We ran DFT (r2SCAN) on an In atom (bonded to 5 O; 2.48 Å from the defect) at an O vacancy holding one H (charge +1; as H on metal; the missing O was bonded to 1 In and 2 Ga; nearest metals Ga at 1.8 Å, Ga at 2.0 Å, In at 2.5 Å, In at 3.2 Å and Zn at 3.2 Å) in a-InGaZnO4 model prepared by cooling at 270 K/ps (remark: such values missed their lab check, which had only other elements; a learned potential made the glass; includes a lasting rearrangement of the glass) and found that its quadrupole coupling C_Q of ¹¹⁵In is -321 MHz and its field-gradient asymmetry η is 0.73.